Calculated properties

We ran r2SCAN ΔSCF on r2SCAN+rVV10 geometries on a surface Ta atom (bonded to 4 N, and to N of the adsorbate; 0.5 Å below the adsorbate-free surface's top heavy atom) beside intact adsorbed HfCp(NMe2)3 on structurally distorted (100)-oriented cubic TaN with a bare surface (adsorption density 0.65 nm⁻²) (remark: its lab check passed, but had no case like this; the thin slab distorts; the surface is metastable, as it has a lower form; the slab is probably too thin, so it may be 0.4 eV off; a bond of the surface opens) and found that its Ta 4f7/2 binding energy shift relative to the substrate peak is -0.63 eV, its Ta 4f7/2 initial-state shift vs. the substrate line is -0.79 eV and its final-state contribution to the Ta 4f7/2 core-level shift relative to the substrate peak is 0.16 eV.